First-principles data

Formula & Space group & System & Functional & Remark & Top optical phonon [cm⁻¹] \\
\hline
ordered Sr₀.₅Ca₀.₅O & No. 166 & - & LDA & without LO-TO splitting & 462 \\
ordered RuGe₀.₇₅Si₀.₂₅ & No. 146 & - & PET-OMat-S (machine-learned potential) & without LO-TO splitting & 396 \\
HfGeO4 & I41/a & - & PBEsol & without LO-TO splitting & 770 \\
ordered Ta₀.₅Nb₀.₅N & No. 25 & - & PET-OMat-S (machine-learned potential) & without LO-TO splitting & 569 \\
B2 LaMg & - & -1% biaxial strain in the (110) plane & PBE & without LO-TO splitting & 203 \\
AgAlSSe & No. 160 & +3% biaxial strain in the (0001) plane, other dimensions held & PBEsol & without LO-TO splitting & 494 \\
ordered Ga₀.₅Al₀.₅P & No. 115 & - & PBEsol & without LO-TO splitting & 434 \\
NaHSn₂O₅ & No. 8 & - & SevenNet-0 (machine-learned potential) & without LO-TO splitting & 3619 \\